Computed values

r²SCAN predicts that Rb2Si3B2O10 (I2_12_12_1) has a magnetic moment of 0.00 μB per atom.